First-principles data

WC run on BaPdAgCd (space group R3m) finished: energy of formation = -0.4 eV per atom
r2SCAN+rVV10 run on Ba4Zn4SiGePb2 (space group Imm2, No. 44) finished: energy of formation = -0.5 eV per atom